Computed values

monoclinic Li2H2OS [Pm] was studied in PBE, where its lattice parameter along the a axis equals 3.521 Å, its b lattice parameter equals 3.664 Å, its lattice parameter c equals 5.340 Å, its theoretical density equals 1.550 g cm⁻³, its nearest-neighbor distance averaged over all atoms equals 1.421 Å and its β (conventional cell) equals 96.19 deg.

orthorhombic PbTaNb2O6 [Amm2] was studied in LDA, where its theoretical Eg equals 0.00 eV.